Calculated properties

When cobalt interstitial in amorphous La2O3 (+3 charge state, Fermi level at the middle of the gap, averaged over supercells using the most stable site in each) is calculated with DD-PBE0 on r²SCAN geometries (remark: not checked against measurements; a learned potential made the glass; charge or spin leaves the guest in some cells; the glass settled further in some cells), the E_sol (ref. free Co atom) is -2.65 eV. When Ga incorporated on the Pt sublattice (GaPt) in Al2Pt (space group Fm-3m) (element-rich limits at μ_i = μ_i(pure element) or where a vacancy formation energy reaches zero, other compounds neglected) is calculated with r²SCAN (remark: not checked against measurements), the Ga impurity formation energy in the Pt-rich limit, referenced to bulk Ga is 2.29 eV and the Ga impurity formation energy in the Al-rich limit, referenced to bulk Ga is -0.61 eV. When one Kr atom in a-MgSiO3 (energetically preferred site in one glass model, centered 2.33 Å from the nearest atom of the unperturbed network, closest approach Kr–O at 2.74 Å) is calculated with PBE0-D3(BJ) on r²SCAN+rVV10 geometries (remark: not checked against measurements; a learned potential made the glass; bonds of the glass change), the solution energy E_sol (gas-phase reference, negative = bound) is 0.68 eV. When La incorporated on the Zr sublattice (LaZr) in NZr (space group Fm-3m) (element-rich limits at μ_i = μ_i(pure element) or where a vacancy formation energy reaches zero, other compounds neglected) is calculated with optB86b-vdW on r²SCAN geometries (remark: not checked against measurements), the La impurity formation energy in the Zr-rich limit, referenced to bulk La is 1.66 eV and the La impurity formation energy in the N-rich limit, referenced to bulk La is -1.16 eV. When La on Si's site in NiSi (space group Pnma) is calculated with RPBE on r²SCAN geometries (remark: not checked against measurements; may not be converged with the cell's size), the defect formation energy of dissolved La, chemical potentials fixed by bulk La and bulk Si is 2.31 eV. When Hf incorporated on the W sublattice (HfW) in CW (space group P-6m2) is calculated with PBEsol on r²SCAN geometries (remark: not checked against measurements; may not be converged with the cell's size), the defect formation energy of dissolved Hf, chemical potentials fixed by bulk Hf and bulk W is 0.80 eV. When Si incorporated on the P sublattice (SiP) in MoP (space group P-6m2) (element-rich limits at μ_i = μ_i(pure element) or where a vacancy formation energy reaches zero, other compounds neglected) is calculated with optB86b-vdW on r²SCAN geometries (remark: not checked against measurements), the Si impurity formation energy in the Mo-rich limit, referenced to bulk Si is -0.64 eV and the Si impurity formation energy in the P-rich limit, referenced to bulk Si is 0.73 eV. When nickel interstitial in amorphous La2Si2O7 (+1 charge state, Fermi level at the middle of the gap, averaged over supercells using the most stable site in each) is calculated with HSE06 on r²SCAN geometries (remark: not checked against measurements; a learned potential made the glass; the glass settled further in some cells), the E_sol (ref. free Ni atom) is -3.19 eV. We ran RPBE on r²SCAN geometries on an extra B atom in amorphous TiSi (relaxed from the largest voids, mean over sites) (remark: not checked against measurements; a learned potential made the glass; the glass settled further at some sites) and found that its dissolution energy relative to bulk B is 0.07 eV. We ran optB86b-vdW on r²SCAN geometries on interstitial Ge (Ge_i) in RuSi (space group Pm-3m) (remark: not checked against measurements; it pushes an atom of Si off its site) and found that its dissolution energy of Ge, referenced to bulk Ge is 6.96 eV. When one Kr atom in organosilicate glass (SiCOH) with one methyl group to each Si (modelled as Si22C22O33H66) (at one cell's lowest site, centred 2.14 Å from the nearest atom of the undisturbed glass, closest contact Kr to H 2.91 Å) is calculated with r²SCAN+rVV10 (remark: not checked against measurements; the glass is a bond-switching model), the solution energy E_sol (gas-phase reference, negative = bound) is -0.20 eV and the zero-point energy correction to the solution energy is 0.01 eV. When O trapped at a vacancy of Zr in ZrB2 (space group P6/mmm) (O next to 2 B, including the vacancy's formation, O taken from O2 gas, removed Zr referred to the pure element) is calculated with PBEsol on rescaled r²SCAN geometries (remark: not checked against measurements), the solution energy E_sol excluding zero-point energy is 5.15 eV and the solution energy with zero-point vibrational energy (ZPVE) evaluated at the r2SCAN level is 5.20 eV. When lanthanum interstitial in amorphous Ru50Ti50 (starting positions at the largest voids, after relaxation, mean over sites) is calculated with r²SCAN (remark: not checked against measurements; a learned potential made the glass), the dissolution energy relative to bulk La is 1.61 eV and the solution energy at the transition state of the lowest-barrier hop (bulk La reference) is 2.83 eV. We ran r²SCAN on an extra Rh atom in amorphous ZrO2 (charge +2, Fermi level at mid-gap, mean over cells' lowest sites) (remark: not checked against measurements; a learned potential made the glass) and found that its dissolution energy relative to bulk Rh is 1.53 eV and its E_sol (ref. free Rh atom) is -3.88 eV. When an additional iridium atom in an amorphous SiOCN matrix containing 11% hydrogen (+3 charge state, Fermi level at the middle of the gap, averaged over supercells using the most stable site in each) is calculated with HSE06 on r²SCAN geometries (remark: not checked against measurements; the glass is a bond-switching model; charge or spin leaves the guest in some cells), the E_sol (ref. free Ir atom) is 2.34 eV. We ran r²SCAN+rVV10 on rescaled r²SCAN geometries on the V_Ni–S complex in AlNi3 (space group Pm-3m) (8 Ni and 4 Al around the S atom, energy to form the vacancy counted, S2 gas as the S source, removed Ni placed in a pure Ni reservoir) (remark: not checked against measurements; run without spin, though r2SCAN would give the crystal moments) and found that its solution energy E_sol excluding zero-point energy is -0.48 eV and its solution energy with zero-point vibrational energy (ZPVE) evaluated at the r2SCAN level is -0.47 eV. We ran PBEsol on r²SCAN geometries on Na on Ir's site in IrAl (space group Pm-3m) (remark: not checked against measurements) and found that its defect formation energy of dissolved Na, chemical potentials fixed by bulk Na and bulk Ir is 2.73 eV. When In incorporated on the Ti sublattice (InTi) in Si2Ti (space group Cmcm) is calculated with RPBE on r²SCAN geometries (remark: not checked against measurements), the defect formation energy of dissolved In, chemical potentials fixed by bulk In and bulk Ti is 5.53 eV. We ran r²SCAN on Mn on N's site in Nb4N3 (space group I4/mmm) (the lowest of the inequivalent sites) (remark: not checked against measurements) and found that its solution energy of Mn relative to bulk Mn and N2 is 6.58 eV. We ran r²SCAN on Ge incorporated on the Ni sublattice (GeNi) in Ni3Si (space group Pm-3m) (remark: not checked against measurements) and found that its defect formation energy of dissolved Ge, chemical potentials fixed by bulk Ge and bulk Ni is 0.72 eV. We ran PBEsol on r²SCAN geometries on vanadium at a substitutional site in Hf (space group P63/mmc) (remark: not checked against measurements) and found that its dissolution energy of V, referenced to bulk V is 1.08 eV. When lithium interstitial in amorphous Ru50Ti50 (starting positions at the largest voids, after relaxation, mean over sites) is calculated with RPBE on r²SCAN geometries (remark: not checked against measurements; a learned potential made the glass), the dissolution energy relative to bulk Li is 0.58 eV. We ran PBEsol on r²SCAN geometries on an extra Co atom in amorphous Hf2Si2O5N2 (charge -1, Fermi level at mid-gap, mean over cells' lowest sites) (remark: not checked against measurements; a learned potential made the glass) and found that its dissolution energy relative to bulk Co is 2.59 eV and its E_sol (ref. free Co atom) is -3.23 eV. We ran PBEsol on rescaled r²SCAN geometries on interstitial S in TaN (space group P-6m2) (most stable site, S takes a site of N and pushes that atom out, S next to 6 Ta and 4 N, host N displaced off the lattice sites, S taken from S2 gas) (remark: not checked against measurements; the small cell strains the interstitial, raising its energy) and found that its solution energy E_sol excluding zero-point energy is 5.86 eV and its solution energy with zero-point vibrational energy (ZPVE) evaluated at the r2SCAN level is 5.93 eV.